DFT results

Compound, Symmetry, Case, Theory, Remark, Result
(112̄0)-oriented CoPdNi₂ surface, #156, 7.7 Å film, DFT (PBEsol), -, mean distance to the closest neighbouring atom 2.393 angstrom; geometric slab thickness excluding atomic radii 6.889 angstrom; minimum atomic pair distance r_min 2.328 angstrom
Na₃LiTi₄Ir₄Sn₄, #215, -, r2SCAN meta-GGA, -, photon energy at which the absorption coefficient reaches 10 μm⁻¹ 1.705 eV; reflectance at 589 nm 58.46 %; n(589 nm) 6.028; imaginary part of the refractive index at 589 nm 2.941; n(193 nm) 1.828; imaginary part of the refractive index at 193 nm 2.229
V₂AuS₄, #44, "neutral gold antisite on the sulfur site (3-fold site), 35-atom cell, from the pure elements", HSE06 hybrid DFT, doubtful: it includes the strain energy of another functional's geometry, defect formation enthalpy ΔH_f 2.02 eV
CdZn₅O₆, #157, -, HSE06 hybrid DFT, -, calculated largest spacing between adjacent energy levels near the Fermi level 2.106 eV; calculated occupied-unoccupied gap 2.106 eV
(100)-oriented BaPt₂Ga₂ surface, #129, 4.4 Å film, DFT-LDA, doubtful, N(E) within ~0.2 eV of E_F 0.393 states/eV per atom
CdZn4Te5, Cm, -, DFT (PBEsol), -, m_h* (harmonic average over directions) 0.200 m0; isotropic shear modulus μ (Hill approximation) 21.58 GPa; Young's modulus E in the Hill approximation 56.33 GPa; Hill-averaged Poisson ratio 0.305; longitudinal wave velocity of the polycrystalline aggregate 3.648 km s⁻¹
(110)-oriented Y₄Au₅In surface, #123, 5.0 Å film, r2SCAN meta-GGA, -, mean distance to the closest neighbouring atom 2.890 angstrom; geometric slab thickness excluding atomic radii 3.122 angstrom; minimum atomic pair distance r_min 2.872 angstrom
(112̄0)-oriented Ba₂AuCuAs₂ surface, #187, 6.6 Å film, DFT (PBEsol), -, conduction band minimum below the vacuum level 3.48 eV
MgRh₄ZnGa₂, #123, "neutral gallium vacancy defect (site 2 of 2), 32-atom cell, from the pure elements", DFT (PBEsol), -, defect formation enthalpy ΔH_f 4.45 eV
Au₁₆Al₇Ge, #69, close pair, PET-OMAD-S (machine-learned potential), "doubtful: the cells may differ in a second way, such as a distortion that only some of them made, so their differences needn't come from the stated change", energy of the pair relative to the two isolated defects -0.079 eV
MoVS₃Se, #6, "nanosheet, 2 layers", r2SCAN+D3(BJ)-ATM, doubtful, electron work function 5.77 eV
YPtP, #187, -, DFT (PBEsol), -, formation energy per atom -1.42 eV/atom
Hf3ZrO8, C2/m, "neutral O vacancy (site 3 of 3), 36-atom cell, from the pure elements", r2SCAN meta-GGA, doubtful: two programs disagree under PBEsol, defect formation enthalpy ΔH_f 7.26 eV
Ca₂Sc₂AlSe₆, #12, -, r2SCAN+D3(BJ)-ATM, -, V/N 23.7 Å3/atom
(100)-oriented Mg₂Ga₂Al₃ surface, #12, 14.2 Å film, DFT (PBEsol), -, calculated band gap E_g 0.00 eV
CeIrGe₃, #107, -, DFT (PBEsol), -, total magnetic moment per atom 0.11 μ_B/atom
(110)-oriented Mg₂AuAg surface, #225, 18.5 Å film, HSE06 hybrid DFT, doubtful: it includes the strain energy of another functional's geometry, surface energy 0.92 J/m^2
Sn₂TeSe₆, -, "neutral tin antisite on the selenium site (next to 1 Sn and 2 Te) in a sheet, 27-atom cell", DFT (PBEsol), doubtful, conduction band minimum below the vacuum level 4.84 eV
PbFCl-type BaFI, -, -, r2SCAN meta-GGA, -, calculated largest spacing between adjacent energy levels near the Fermi level 4.510 eV; calculated occupied-unoccupied gap 4.510 eV
HgCoS₂, #166, -, DFT (PBEsol), -, N(E) within ~0.4 eV of E_F 0.460 states/eV per atom
IrAu8, I4/mmm, -, PET-OMAD-S (machine-learned potential), -, bulk elastic modulus 181 GPa
La₂PdSb₂, #186, -, r2SCAN meta-GGA, doubtful, N(E) within ~0.4 eV of E_F 0.183 states/eV per atom
marrite (AgPbAsS₃), -, -, HSE06 hybrid DFT, doubtful: it includes the strain energy of another functional's geometry, formation energy per atom -0.32 eV/atom
Sc₄BiAs₂, #11, "neutral bismuth vacancy defect, 28-atom cell", v2-sregTM, -, N(E) within ~0.4 eV of E_F 0.720 states/eV per atom